HSE06//r²SCAN+rVV10 predicts that initially clean Si(111)-(2×2) adatom–rest-atom surface after adsorption of 10.4 H atoms per nm² (surface area of 1.53 nm² per cell) (remark: a rebuilt layer, which a real surface needn't reach; r2SCAN+rVV10 missed its lab check on level shifts) has a highest occupied level of the slab's upper half (relative to vacuum) of -5.15 eV and a lowest unoccupied level of the slab's upper half (relative to vacuum) of -3.46 eV.